Computed values

A Fe dopant on a Ti site in tetragonal BaTiO3 was studied in HSE06 (remark: the perfect host is probably unstable at 0 K), where its distance from the Fe atom to its nearest neighbour, O (charge +2) equals 1.72 Å, its displacement of the Fe atom from the lattice site (charge +2) equals 0.08 Å, its distance from the Fe atom to its nearest neighbour, O (charge +1) equals 1.73 Å, its displacement of the Fe atom from the lattice site (charge +1) equals 0.04 Å, its distance from the Fe atom to its nearest neighbour, O (charge -1) equals 1.90 Å and its displacement of the Fe atom from the lattice site (charge -1) equals 0.03 Å. Within r2SCAN, a Fe dopant on a Si site in quartz (SiO2) (space group P3221) is found to have a distance from the Fe atom to its nearest neighbour, O (charge +1) of 1.71 Å, a displacement of the Fe atom from the lattice site (charge +1) of 0.06 Å, a distance from the Fe atom to its nearest neighbour, O (charge 0) of 1.75 Å, a displacement of the Fe atom from the lattice site (charge 0) of 0.09 Å, a distance from the Fe atom to its nearest neighbour, O (charge -1) of 1.84 Å and a displacement of the Fe atom from the lattice site (charge -1) of 0.15 Å. Within DD-RSH-CAM, a Fe dopant on a Ga site in β-Ga2O3 (Wyckoff letter i, multiplicity 4, bonded to 6 O, mean bond length 2.00 Å) is found to have a distance from the Fe atom to its nearest neighbour, O (charge -1) of 2.02 Å and a displacement of the Fe atom from the lattice site (charge -1) of 0.01 Å. A Fe dopant on a Zr site in monoclinic ZrO2 (space group P21/c) was studied in HSE06, where its distance from the Fe atom to its nearest neighbour, O (charge +2) equals 1.80 Å, its displacement of the Fe atom from the lattice site (charge +2) equals 0.40 Å, its distance from the Fe atom to its nearest neighbour, O (charge 0) equals 1.78 Å, its displacement of the Fe atom from the lattice site (charge 0) equals 0.34 Å, its distance from the Fe atom to its nearest neighbour, O (charge -1) equals 1.95 Å and its displacement of the Fe atom from the lattice site (charge -1) equals 0.13 Å. Within DD-RSH-CAM, a Fe dopant on an Al site in MgAl2O4 spinel is found to have a distance from the Fe atom to its nearest neighbour, O (charge +2) of 1.89 Å, a displacement of the Fe atom from the lattice site (charge +2) of 0.00 Å, a distance from the Fe atom to its nearest neighbour, O (charge +1) of 1.89 Å, a displacement of the Fe atom from the lattice site (charge +1) of 0.00 Å, a distance from the Fe atom to its nearest neighbour, O (charge 0) of 2.00 Å and a displacement of the Fe atom from the lattice site (charge 0) of 0.00 Å. Within r2SCAN, a Fe dopant on a Hf site in hafnon (HfSiO4) (remark: this charge state isn't settled) is found to have a distance from the Fe atom to its nearest neighbour, O (charge -2) of 2.12 Å and a displacement of the Fe atom from the lattice site (charge -2) of 0.16 Å. Interstitial Fe in wurtzite ZnO (space group P63mc) was studied in HSE06 (remark: this charge state isn't settled), where its distance from the Fe atom to its nearest neighbour, O (charge +3) equals 1.83 Å and its distance from the Fe atom to its nearest neighbour, O (charge +2) equals 1.87 Å. Within r2SCAN, a Fe dopant on a Zr site in ordered Hf0.5Zr0.5O2 (space group Cmmm) (remark: this charge state isn't settled) is found to have a distance from the Fe atom to its nearest neighbour, O (charge -2) of 2.10 Å and a displacement of the Fe atom from the lattice site (charge -2) of 0.00 Å. Within HSE06, a Fe dopant on a Ti site in anatase TiO2 is found to have a distance from the Fe atom to its nearest neighbour, O (charge +2) of 1.79 Å, a displacement of the Fe atom from the lattice site (charge +2) of 0.11 Å, a distance from the Fe atom to its nearest neighbour, O (charge +1) of 1.84 Å, a displacement of the Fe atom from the lattice site (charge +1) of 0.00 Å, a distance from the Fe atom to its nearest neighbour, O (charge 0) of 1.83 Å and a displacement of the Fe atom from the lattice site (charge 0) of 0.00 Å. A Fe dopant on a Ti site in cubic SrTiO3 was studied in HSE06, where its distance from the Fe atom to its nearest neighbour, O (charge +2) equals 1.77 Å, its displacement of the Fe atom from the lattice site (charge +2) equals 0.09 Å, its distance from the Fe atom to its nearest neighbour, O (charge +1) equals 1.86 Å, its displacement of the Fe atom from the lattice site (charge +1) equals 0.00 Å, its distance from the Fe atom to its nearest neighbour, O (charge -1) equals 2.00 Å and its displacement of the Fe atom from the lattice site (charge -1) equals 0.00 Å. Within r2SCAN, a Fe dopant on a Ge site in hexagonal GeO2 is found to have a distance from the Fe atom to its nearest neighbour, O (charge -1) of 1.85 Å and a displacement of the Fe atom from the lattice site (charge -1) of 0.10 Å. A Fe dopant on a Hf site in tetragonal HfO2 was studied in HSE06 (remark: this charge state isn't settled), where its distance from the Fe atom to its nearest neighbour, O (charge -2) equals 2.07 Å, its displacement of the Fe atom from the lattice site (charge -2) equals 0.08 Å, its distance from the Fe atom to its nearest neighbour, O (charge -3) equals 2.00 Å, its displacement of the Fe atom from the lattice site (charge -3) equals 0.09 Å, its distance from the Fe atom to its nearest neighbour, O (charge -4) equals 2.02 Å and its displacement of the Fe atom from the lattice site (charge -4) equals 1.16 Å.